Computed values

| compound | symmetry | case | theory | result |
|---|---|---|---|---|
| TiGe2O6 | P42/mnm | temperature: 300 | r2SCAN meta-GGA | lattice thermal conductivity in its best direction at 300 K by the Boltzmann equation in r2SCAN 20.24 W/(m K); mean lattice thermal conductivity with one isotope of each element at 300 K by the Boltzmann equation in r2SCAN 17.83 W/(m K); share of the heat-carrying phonons' scattering that is by four-phonon collisions at 300 K by the Boltzmann equation in r2SCAN 3.8 %; free path beyond which half of the heat is carried at 300 K by the Boltzmann equation in r2SCAN 48.8 nm; lattice thermal conductivity along a at 300 K by the Boltzmann equation in r2SCAN 15.95 W/(m K); lattice thermal conductivity along b at 300 K by the Boltzmann equation in r2SCAN 15.95 W/(m K) |
| Cs3SrBiZrTe3 | P-1 | - | r2SCAN meta-GGA | lattice thermal conductivity in its best direction at 300 K by the Boltzmann equation in r2SCAN 0.29 W/(m K) |
| KNaLiP7 | P-1 | temperature: 300 | r2SCAN meta-GGA | lattice thermal conductivity in its best direction at 300 K by the Boltzmann equation in r2SCAN 0.91 W/(m K); mean lattice thermal conductivity with one isotope of each element at 300 K by the Boltzmann equation in r2SCAN 0.76 W/(m K); share of the heat-carrying phonons' scattering that is by four-phonon collisions at 300 K by the Boltzmann equation in r2SCAN 13.0 %; free path beyond which half of the heat is carried at 300 K by the Boltzmann equation in r2SCAN 11.4 nm; lattice thermal conductivity along a at 300 K by the Boltzmann equation in r2SCAN 0.73 W/(m K); lattice thermal conductivity along b at 300 K by the Boltzmann equation in r2SCAN 0.81 W/(m K) |
| monoclinic SmS2 (samarium disulfide) | C2/m | temperature: 300 | r2SCAN meta-GGA | lattice thermal conductivity in its best direction at 300 K by the Boltzmann equation in r2SCAN 8.41 W/(m K); mean lattice thermal conductivity with one isotope of each element at 300 K by the Boltzmann equation in r2SCAN 7.52 W/(m K); share of the heat-carrying phonons' scattering that is by four-phonon collisions at 300 K by the Boltzmann equation in r2SCAN 4.3 %; free path beyond which half of the heat is carried at 300 K by the Boltzmann equation in r2SCAN 51.7 nm; lattice thermal conductivity along a at 300 K by the Boltzmann equation in r2SCAN 8.39 W/(m K); lattice thermal conductivity along b at 300 K by the Boltzmann equation in r2SCAN 6.76 W/(m K) |
| BeGa2O4 | I-42d | temperature: 300 | r2SCAN meta-GGA | lattice thermal conductivity in its best direction at 300 K by the Boltzmann equation in r2SCAN 26.37 W/(m K); mean lattice thermal conductivity with one isotope of each element at 300 K by the Boltzmann equation in r2SCAN 25.40 W/(m K); share of the heat-carrying phonons' scattering that is by four-phonon collisions at 300 K by the Boltzmann equation in r2SCAN 3.2 %; free path beyond which half of the heat is carried at 300 K by the Boltzmann equation in r2SCAN 93.8 nm; lattice thermal conductivity along a at 300 K by the Boltzmann equation in r2SCAN 24.23 W/(m K); lattice thermal conductivity along b at 300 K by the Boltzmann equation in r2SCAN 24.23 W/(m K) |
| CuNb3O8 | P21/c | - | r2SCAN meta-GGA | lattice thermal conductivity in its best direction at 300 K by the Boltzmann equation in r2SCAN 2.44 W/(m K) |
| tetragonal sodium magnesium arsenide NaMgAs | P4/nmm | temperature: 300 | r2SCAN+rVV10 | lattice thermal conductivity in its best direction at 300 K by the Boltzmann equation in r2SCAN 3.17 W/(m K); mean lattice thermal conductivity with one isotope of each element at 300 K by the Boltzmann equation in r2SCAN 2.74 W/(m K); share of the heat-carrying phonons' scattering that is by four-phonon collisions at 300 K by the Boltzmann equation in r2SCAN 17.5 %; free path beyond which half of the heat is carried at 300 K by the Boltzmann equation in r2SCAN 10.3 nm; lattice thermal conductivity along a at 300 K by the Boltzmann equation in r2SCAN 3.17 W/(m K); lattice thermal conductivity along b at 300 K by the Boltzmann equation in r2SCAN 3.17 W/(m K) |
| orthorhombic ZnGa4ON4 | Imm2 | temperature: 300 | r2SCAN meta-GGA | lattice thermal conductivity in its best direction at 300 K by the Boltzmann equation in r2SCAN 46.60 W/(m K); mean lattice thermal conductivity with one isotope of each element at 300 K by the Boltzmann equation in r2SCAN 39.71 W/(m K); share of the heat-carrying phonons' scattering that is by four-phonon collisions at 300 K by the Boltzmann equation in r2SCAN 9.1 %; free path beyond which half of the heat is carried at 300 K by the Boltzmann equation in r2SCAN 95.7 nm; lattice thermal conductivity along a at 300 K by the Boltzmann equation in r2SCAN 46.60 W/(m K); lattice thermal conductivity along b at 300 K by the Boltzmann equation in r2SCAN 43.45 W/(m K) |